| Crystal | Case | Functional | Remark | N 1s core-level shift relative to the same atom in the defect-free structure [eV] | Initial-state N 1s binding energy shift relative to the same atom in the defect-free structure [eV] | Final-state term of ΔE_B(N 1s) relative to the same atom in the defect-free model [eV] |
|---|---|---|---|---|---|---|
| Si3N4 on the polar faces of Al0.25Ga0.75N | N atom (bonded to 1 Al at 1.82 Å and 2 Ga at 1.85 to 1.87 Å; 3.6 Å from the defect's centre; 0.9 Å into the Al0.25Ga0.75N from the interface at the N face (000-1) of Al0.25Ga0.75N) at an N vacancy (charge +1; 2.3 Å into the amorphous Si3N4 from the interface at the N face (000-1) of Al0.25Ga0.75N) in a stack | PBEsol ΔSCF on HSE06 geometries | atoms' shifts narrowly missed their lab check; one small model of the interface; includes a wider rearrangement of the stack; a bond of the stack has broken; a lower structure may be missing | -2.09 | -1.56 | -0.53 |